Simulation summary

According to MACE-MPA-0 (machine-learned potential), SnGe2N4 (P21/m) (-0.5% biaxial strain in the (100) plane) has an energy relative to the unstrained structure of 0.552 meV atom⁻¹ and an average of the two in-plane principal stresses (tension taken as positive) of -1.259 GPa.
At the PBE level, MgCd₂SSe₂ (Imm2) (biaxial ε∥ = -1.2%, (001) plane) shows an energy relative to the unstrained structure of 1.244 meV atom⁻¹ and an average of the two in-plane principal stresses (tension taken as positive) of -0.561 GPa.
At the AM05 level, paraelectric CsH₂PO₄ (-1.5% axial strain in the [001] direction) shows an energy relative to the unstrained structure of 0.281 meV atom⁻¹ and a uniaxial stress (+ tensile, − compressive) of -0.418 GPa.
At the PET-OMAD-S (machine-learned potential) level, YLuO₃ (P3m1) (biaxial ε∥ = -3%, (0001) plane) shows an energy relative to the unstrained structure of 7.352 meV atom⁻¹ and an average of the two in-plane principal stresses (tension taken as positive) of -4.013 GPa.
At the PET-OMat-S (machine-learned potential) level, Au₂CuSn₃ (P-3m1) (uniaxial strain ∥ [0001]: +1.5%, transverse dimensions constant) shows an energy relative to the unstrained structure of 1.930 meV atom⁻¹ and a uniaxial stress (+ tensile, − compressive) of 1.803 GPa.
At the PET-MAD-S 1.6 (machine-learned potential) level, HfZrO₄ (P-4m2) (+1.2% axial strain in the [001] direction) shows an energy relative to the unstrained structure of 1.465 meV atom⁻¹ and a uniaxial stress (+ tensile, − compressive) of 3.406 GPa.
According to PET-MAD-S 1.6 (machine-learned potential), Ge₂Si (C2/m) (+1% biaxial (001) strain at constant perpendicular cell length) has an energy relative to the unstrained structure of 2.313 meV atom⁻¹ and an average of the two in-plane principal stresses (tension taken as positive) of 1.646 GPa.
At the PBEsol level, MgZnO₂ (R-3m) (uniaxial strain ∥ [11-20]: +1%, transverse dimensions constant) shows an energy relative to the unstrained structure of 0.777 meV atom⁻¹ and a uniaxial stress (+ tensile, − compressive) of 2.992 GPa.
According to PBE+D3(BJ), Bi₄S₃Te₃ (R3m) (biaxial ε∥ = +1.5%, (001) plane) has an energy relative to the unstrained structure of 3.229 meV atom⁻¹ and an average of the two in-plane principal stresses (tension taken as positive) of 1.166 GPa.
At the PBE+D3(BJ) level, Bi2Sb2Se3Te3 (Cm) (+3% biaxial strain in the (001) plane) shows an energy relative to the unstrained structure of 9.011 meV atom⁻¹ and an average of the two in-plane principal stresses (tension taken as positive) of 1.537 GPa.
At the SevenNet-l3i5 (machine-learned potential) level, Cd2SSe (R3m) (+1.5% biaxial strain in the (0001) plane) shows an energy relative to the unstrained structure of 3.137 meV atom⁻¹ and an average of the two in-plane principal stresses (tension taken as positive) of 1.187 GPa.
According to CHGNet 0.3.0 (machine-learned potential), In₃Al₂As₂Sb₃ (Imm2) (shear strain of +4.5% between the [010] and [100] directions) has an energy relative to the unstrained structure of 0.402 meV atom⁻¹ and a shearing stress (τ) of 0.092 GPa.
According to PET-MAD-S 1.6 (machine-learned potential), TiTaCu6 (Pmm2) (+1.2% shear strain between [100] and [001]) has an energy relative to the unstrained structure of 0.226 meV atom⁻¹ and a shearing stress (τ) of 0.470 GPa.
According to WC, SnS₂ (I-42d) (+2.4% biaxial (001) strain at constant perpendicular cell length) has an energy relative to the unstrained structure of 1.441 meV atom⁻¹ and an average of the two in-plane principal stresses (tension taken as positive) of 0.444 GPa.
At the PBE level, SrBiO₂I (Cmcm) (biaxial ε∥ = -0.5%, (010) plane) shows an energy relative to the unstrained structure of 0.401 meV atom⁻¹ and an average of the two in-plane principal stresses (tension taken as positive) of -0.538 GPa.
At the PET-MAD-S 1.6 (machine-learned potential) level, Y₂Sc₃N₅ (C2/m) (+1.5% biaxial (001) strain at constant perpendicular cell length) shows an energy relative to the unstrained structure of 7.295 meV atom⁻¹ and an average of the two in-plane principal stresses (tension taken as positive) of 5.904 GPa.